Calculated properties

Formula & Symmetry & Theory & Average QTAIM atomic volume of Na [Å3] & Average QTAIM atomic volume of Si [Å3] & Average QTAIM atomic volume of P [Å3] \\
\hline
Na1 P1 Si1 & #63 & r²SCAN & 9.4 & 15.5 & 35.2 \\